DFT results

r2SCAN+U run on rhombohedral MnTi3Sn2(PO4)6 in R3, No. 146 finished: electrons per atom (filled shells, Mn 3d) = 5.2, band centre from the valence band top (filled shells, Mn 3d) = -1.76 eV, electrons per atom (filled shells, Ti 3d) = 1.9, band centre from the valence band top (filled shells, Ti 3d) = -5.25 eV, electrons per atom (filled shells, Sn 5s) = 1.8, band centre from the valence band top (filled shells, Sn 5s) = -3.95 eV